Simulation summary

1. aqueous equilibrium [Y(SO4)(H2O)7]⁺ + SO4²⁻ ⇌ [Y(SO4)2(H2O)7]⁻, ligand, in any protonation state: sulfate: LC-ωPBE-D3(BJ)/SMD//B3LYP-D4 with no outer waters (remark: the same calculation in ωB97M-V/SMD missed its lab check; the method's mean absolute error on like measurements is 10.4 log units) log10 of the association constant at 25 °C 4.4
2. H₃O⁺-assisted cleavage of the Si–N bond of Si(NH₂)F₂-N(SiH₃)₂ (a Si3N4 model cluster) by H₃PO₄ in water, associative reaction path, 1 M etchant as a preformed complex, 3 added explicit waters: r²SCAN-D4/SMD//B3LYP-D4 (remark: this method missed its lab check; no saddle was found, so a constrained structure stands in for it) G(TS1) − G(separated reactants) for Si–O formation at 25 °C 13.2 kJ mol⁻¹
3. hydroxylated bixbyite Y₂O₃(111) surface bearing 3.1 bridging OH/nm², after 0.5 OH/nm² were substituted by Br, cell area 1.94 nm²: RPBE//r²SCAN+rVV10 vacuum-level shift ΔE_vac from the unmodified surface, with the slab-interior potential as reference 0.39 eV
4. magnesium oxide MgO, F_O-F_O associate, charge +1, spin 1/2, about D2h symmetry, nucleus: F with 4 Mg at 2.03 to 2.19 Å, part of the defect, 2.4 Å from the atom with the most spin, mean of 2 alike: PBEsol on HSE06 geometries (remark: this charge is never the stable one; in a test radical the isotropic part was over 25% off the all-electron value) ¹⁹F isotropic hfc constant 1281 MHz, anisotropic ¹⁹F hyperfine constant b (A∥ = a + 2b) 32.9 MHz